Computed values

At the r2SCAN+rVV10 level, one Ar atom in MgAl2O4 glass (at one cell's bottleneck, in a ring of 4 Al, 1 Mg and 5 O atoms, centred 1.36 Å from the nearest atom of the undisturbed glass, closest contact Ar to O 2.37 Å, at the transition state) (remark: a learned potential made the glass; bonds of the glass change; a lower path may be missing) shows a harmonic wavenumber of the guest with the glass held still (highest mode) of 370 cm-1 and a harmonic wavenumber of the guest with the glass held still (2nd highest mode) of 240 cm-1.

According to r2SCAN+rVV10, one H2O molecule in boron-doped amorphous silica (4 B per 15 Si, Si30B8O72 supercell) (transition-state structure in one cell's limiting constriction, whose centre lies 2.09 Å from the nearest atom of the undistorted network, shortest contact 1.78 Å from guest H to host O) (remark: the glass is a bond-switching model; what the saddle joins is unconfirmed; the barrier is only a lower bound for its path; a lower path may be missing) has a harmonic wavenumber of the guest with the glass held still (7th highest mode) of 340 cm-1 and a harmonic wavenumber of the guest with the glass held still (8th highest mode) of 320 cm-1.

At the r2SCAN+rVV10 level, one NH3 molecule in Si-rich hydrogenated amorphous silicon nitride (a-SiN:H, 13 at.% H, Si52N56H16 supercell) (static, min.-energy site, 1 cell, d(center–nearest atom) = 2.41 Å in pristine glass, min. contact d(H···H) = 2.11 Å) (remark: the glass is a bond-switching model; for the intact gas, which may also react with the glass) shows a harmonic wavenumber of the guest with the glass held still (7th highest mode) of 410 cm-1, a harmonic wavenumber of the guest with the glass held still (8th highest mode) of 340 cm-1, a harmonic wavenumber of the guest with the glass held still (9th highest mode) of 230 cm-1, a harmonic wavenumber of the guest with the glass held still (10th highest mode) of 180 cm-1, a harmonic wavenumber of the guest with the glass held still (11th highest mode) of 150 cm-1 and a harmonic wavenumber of the guest with the glass held still (12th highest mode) of 120 cm-1.

According to r2SCAN+rVV10, one Kr atom in Ta2O5 glass (at one cell's bottleneck, in a ring of 6 Ta and 6 O atoms, centred 1.97 Å from the nearest atom of the undisturbed glass, closest contact Kr to O 2.75 Å, at the transition state) (remark: a learned potential made the glass; bonds of the glass change) has a harmonic wavenumber of the guest with the glass held still (highest mode) of 180 cm-1 and a harmonic wavenumber of the guest with the glass held still (2nd highest mode) of 160 cm-1.